Al(CH3CH(CH2)CH3)2(dmap) adsorbed on Al-terminated θ-CuAl2(001), dmap: 1-dimethylamino-2-propoxide; rev-vdW-DF2; nearest-neighbour distance from adsorbate Al to surface Al 2.68 Å; d_min(O–Al), adsorbate O to surface Al 1.87 Å; d_min(N–Al), adsorbate N to surface Al 2.24 Å; longest Al-C bond length in the adsorbate 2.02 Å; length of the longest C-C bond within the adsorbed species 1.54 Å; adsorbate Al–O bond length 1.92 Å